DFT results

PBE0@PBE run on Cs₄HFCl₂ (Cmmm, orthorhombic) finished: theoretical minimum direct energy gap = 5.363 eV